First-principles data

cubic Mg₂IrCu (space group Fm3̄m) by DFT-r2SCAN → volumetric mass density 8.53 g/cm³, energy of cohesion 3.87 eV/atom, total DOS at the Fermi energy 0.33 per eV per atom
orthorhombic YBiSe₃ (space group Pna2₁) by r2SCAN+rVV10 → volumetric mass density 6.20 g/cm³, energy of cohesion 4.27 eV/atom
orthorhombic SmSb₂Te (space group Cmcm) by DFT-r2SCAN → volumetric mass density 7.07 g/cm³, total DOS at the Fermi energy 0.404 per eV per atom
orthorhombic CeCo₂Ni₂Al (space group Cmmm) by DFT-r2SCAN → volumetric mass density 7.94 g/cm³, E_compound − E_competing phases 83 meV per atom, energy of cohesion 4.66 eV/atom, total DOS at the Fermi energy 0.72 per eV per atom
tetragonal BaMnGe (space group P4/nmm) by DFT-PBE → volumetric mass density 4.93 g/cm³, E_compound − E_competing phases 108 meV per atom, energy of cohesion 3.48 eV/atom, total DOS at the Fermi energy 0.44 per eV per atom
Np3Pd2BiAs2 (space group R-3m) by DFT-PBE → volumetric mass density 11.21 g/cm³, E_compound − E_competing phases 48 meV per atom, energy of cohesion 4.39 eV/atom, total DOS at the Fermi energy 0.94 per eV per atom
orthorhombic RbPbI₃ (space group Pnma) by DFT-r2SCAN → volumetric mass density 5.05 g/cm³, E_compound − E_competing phases -12 meV per atom, energy of cohesion 2.64 eV/atom
tetragonal K₂NiF₄ (space group I4/mmm) by r2SCAN+rVV10 → volumetric mass density 3.45 g/cm³, E_compound − E_competing phases -5 meV per atom, energy of cohesion 4.24 eV/atom
elpasolite Cs₂NaBiCl₆ by r2SCAN+rVV10 → volumetric mass density 3.78 g/cm³, E_compound − E_competing phases -12 meV per atom, energy of cohesion 3.25 eV/atom
rhombohedral Ce₂RuIr₃ (space group R3̄m), spin polarization neglected by DFT-r2SCAN → volumetric mass density 14.68 g/cm³, energy of cohesion 6.62 eV/atom, total DOS at the Fermi energy 1.90 per eV per atom
monoclinic HfVAl (space group Cm) by DFT-r2SCAN → volumetric mass density 8.26 g/cm³, energy of cohesion 5.18 eV/atom, total DOS at the Fermi energy 0.686 per eV per atom
hexagonal ZrIrSn (space group P6̄2m) by DFT-r2SCAN → volumetric mass density 11.55 g/cm³, E_compound − E_competing phases 18 meV per atom, energy of cohesion 6.17 eV/atom, total DOS at the Fermi energy 0.15 per eV per atom